* P replacing In near the interface between pseudomorphic In₀.₅Ga₀.₅As and the InP(001) substrate, in the InP, 1.0 Å away from interface 1, site bonded to 2 arsenic and 2 phosphorus atoms: r2SCAN (remark: one site in one model; one charge is only metastable; the same calculation in HSE06 missed its lab check) ε(+1/0) − E_VBM, In₀.₅Ga₀.₅As 0.38 eV, ε(0/-1) − E_VBM, In₀.₅Ga₀.₅As 0.92 eV
* PtSSe monolayer (Se-Pt-S from the bottom) on PtS₂, the upper layer displaced by 5/6 of the long diagonal of the cell relative to AbC CaB stacking, in-plane positions lettered from the bottom up, anions as capitals, layers strained to match, AbC AbC corresponds to 1/3: r2SCAN+rVV10 (remark: not checked against measurements) E_rel (reference: AbC AbC stacking) 58.71 meV per unit cell, interlayer distance between facing atomic planes 3.489 Å, potential step ΔV (upper minus lower vacuum) -633.6 mV
* amorphous 10:1:1 indium-gallium-zinc oxide, In atom (with a share of the trapped electrons; neighbours O at 2.14, 2.15, 2.17 and 2.30 Å; nearest metal In at 3.00 Å; 1.72 Å from the defect) at an O vacancy (charge 0; the missing O was bonded to 4 In; nearest metals In at 1.7 Å, In at 2.0 Å, In at 2.5 Å, In at 2.9 Å and Zn at 3.7 Å): HSE06 ΔSCF on r2SCAN geometries (remark: not checked against measurements; a learned potential made the glass) XPS chemical shift ΔE_b of the In 3d level relative to its mean in the defect-free film -0.15 eV
* wurtzite ZnO [P63mc], K on Zn's site, charge -1, no free-carrier scattering, 1e20 defects/cm³: HSE06 (partly with r2SCAN force constants) + T-matrix and Boltzmann transport (remark: the same calculation in r2SCAN missed its lab check on dopants that give free carriers; the defect's scattering is probably a little low; the longest shear waves are probably too slow) average defect scattering rate of 0.5 THz phonons from the force-constant difference alone 0.096 ns⁻¹, average defect scattering rate of 1 THz phonons from the force-constant difference alone 1.3 ns⁻¹
* interstitial O near the interface of Al2O3 on Al0.25Ga0.75N(0001), 5.4 Å into the Al0.25Ga0.75N from interface 2, the N face, (000-1), of Al0.25Ga0.75N against Al2O3, bonded to 2 Al + 2 Ga at charge +2, bonded to 2 Al + 1 N at charge 0: r2SCAN (remark: one site in one model; includes a wider rearrangement of the stack; the defect moves or rebonds away from this site; the same calculation in HSE06 missed its lab check) ε(+2/0) − E_VBM, Al₀.₂₅Ga₀.₇₅N 0.87 eV
* HfO₂:Er (6.25 cat%) in the monoclinic P21/c phase with compensating V_O on 1.56% of sites, epitaxially strained to the (111) plane of the polar phase at 0% biaxial strain, in its own lowest-energy orientation, single Hf₃₀Er₂O₆₃ SQS: PBEsol (remark: not checked against measurements; the monoclinic phase is strongly distorted) relative energy with respect to the ferroelectric Pca2_1 film 33.1 meV per formula unit
* diamond cubic Si, Si–Zn defect pair (Siᵢ–Zn_Si), μ_tot(q = +1) = 1 μB, μ_tot(q = 0) = 0 μB: HSE06 (remark: it has rearranged away from the named sites) ε(0/+1) − E_v 0.72 eV, E_c − ε(0/+1) 0.42 eV
* monoclinic HfO₂ [#14], Nb–La defect pair (Nb_Hf–La_Hf), energetically preferred configuration in each charge state: HSE06 (remark: the supercell may bias an open shell's anisotropy; not checked against measurements) ΔE^f (q = +1, E_F = E_v, hydrostatic, ΔV/V_0 = -1.5%) 188 meV, ΔE^f (q = +1, E_F = E_v, hydrostatic, ΔV/V_0 = +1.5%) -238 meV, strain-induced shift in formation energy under -2% in-plane biaxial strain on (001), q = +1, E_F = E_VBM 191 meV, strain-induced shift in formation energy under +2% in-plane biaxial strain on (001), q = +1, E_F = E_VBM -292 meV, formation energy change ΔE_form at the VBM for defect charge +1 (uniaxial stress ∥ [100], -1% strain) -13 meV, formation energy change ΔE_form at the VBM for defect charge +1 (uniaxial stress ∥ [100], +1% strain) 0 meV
* amorphous In-Ga oxide (In:Ga = 1:2), O atom (neighbours Ga at 1.85 Å (which has 4 O), Ga at 1.89 Å (4 O), In at 2.45 Å (5 O)), defect-free, quenched sample 8, 1 eV broadening, energy scale calibrated to ZnO's measured peak: LAK with a full core hole on r2SCAN geometries (remark: such values missed their lab check; a learned potential made the glass) X-ray absorption onset E_onset at the O K edge (0.25 Mb criterion) 532.16 eV, O K-edge XAS centroid (528–548 eV) 538.39 eV, energy position of peak 1 of 3 in the O K-edge X-ray absorption near-edge structure 533.8 eV, energy of the 2nd of 3 peaks in the O K-edge XANES 535.5 eV, O K-edge photoabsorption peak location (no. 3 of 3) 542.0 eV
* gas-phase oxygen atom transfer reaction NiCl₂ + N₂O → NiOCl₂ + N₂: ωB97X-D3(BJ) activation entropy at 298 K and 1 bar (from separated reactants, quintet path) -92.0 J/(mol K), zero-point contribution to the activation enthalpy (from separated reactants, quintet path) -12.0 kJ/mol
* Cu(111) surface, bare before 9.1 Cl per nm² were added, one impact of a neutral 15 eV Ar atom, normal-incidence trajectory aimed 0.1 Å off the centre of the widest gap between topmost atoms, 0.09 Å from Cu 0.5 Å below the top and 1.39 Å from Cu 2.5 Å below the top, slab at 0 K: r2SCAN molecular dynamics (remark: not checked against measurements; the adsorbed layer starts crowded, so much of this may come from its strain's release; one trajectory, not a mean) final count N_broken of broken slab bonds 0.00
* BN [F-43m], interstitial O, charge -2: r2SCAN + T-matrix (remark: not checked against measurements; the defect's scattering is probably a little low; a charged defect's resonance can depend on the cell's size) lowest resonant phonon-scattering frequency, sharp or broad, from the scattering phase shifts 9.8 THz